[HSE06] an adatom of Mo on free-standing monolayer MoS2 (2H) under 4% biaxial tension (remark: depends on the cell's size; the same atoms are lower as another defect; not checked against measurements): formation energy for charge state q = 0, with μ_Mo from body-centered cubic Mo = 3.92 eV, E_f (q = 0, Mo-rich) = 3.92 eV, E_f (q = 0, S-rich) = 6.69 eV